Nb4Si2S8Cl3F3 (R3m) / vdW-DF3-opt2 / mean atomic volume: 21.2 A^3/atom